Calculated properties

With RPBE + Boltzmann transport, we obtain for Nb3B4 [Immm] (remark: the same calculation in r2SCAN missed its lab check) an a-axis electron mean free path at 295 K, ρλ/ρph of 10.6 nm, a λb at 295 K, electron mean free path from (ρλ)_b/ρph,b of 10.0 nm, an electron mean free path in the c direction at 295 K, as the ρλ product over the electron-phonon resistivity of 10.6 nm, a current-weighted electron mean free path along the a axis at 295 K of 11.3 nm, a current-weighted electron MFP along b at 295 K of 10.9 nm and a current-weighted electron MFP along c at 295 K of 11.2 nm.